DFT results

Task: estimate the r²SCAN result for Cs2Hg3CdF12 (space group R-3m, rhombohedral).
Answer: D(EF) 0.23 per eV per atom